Computed values

Task: estimate the DFT (r2SCAN) result for La6Ga11TaO28 [C2, No. 5].
Answer: shear modulus 43 GPa and Young's modulus 116 GPa

Q: What does r²SCANh give for Zn2OS [I-42d, No. 122]?
A: The volume is 15 Å³/atom.

Task: estimate the DFT (r2SCAN) result for Sc4Se3S [Cmmm, No. 65].
Answer: density 4.72 g/cm³, energy above competing phases 36 meV/atom, cohesive energy 5.21 eV/atom and states at Fermi level 0.50 per eV per atom

Q: What does HSEsol give for SrMg7Hg8Zn16Se32 [P-42m, No. 111]?
A: The calculated band gap with spin-orbit coupling is 1.73 eV, the density is 5.63 g/cm³ and the energy above competing phases is 42 meV/atom.

Q: What does DFT (r2SCAN) give for LaPdIn [P-62m, No. 189]?
A: The formation energy is -0.9 eV/atom.

Task: estimate the DFT (r2SCAN) result for Sr3Lu4O9 [R3, No. 146].
Answer: bulk modulus 127 GPa

Task: estimate the DFT (r2SCAN) result for La12P4HS8 [Pmm2] (no spin).
Answer: density 5.36 g/cm³, cohesive energy 5.65 eV/atom and states at Fermi level 0.388 per eV per atom

Q: What does DFT (r2SCAN) give for Li2MgGeO4(032) [Pc, No. 7] (remark: may be polar)?
A: The surface energy is 1.1 J/m2.

Task: estimate the DFT (r2SCAN) result for AgPS [Pnma].
Answer: formation energy -0.2 eV/atom

Task: estimate the hybrid DFT (HSE06) result for VCd7Si8As4P12 [P1, No. 1].
Answer: magnetic moment 0.0 μB/atom

Task: estimate the DFT (r2SCAN) result for HfIrCu(101) [Cmcm, No. 63].
Answer: surface energy 2.1 J/m2

Q: What does r²SCAN+U give for Mg14FeSnSi8O32 [P-1]?
A: The volume is 11 Å³/atom.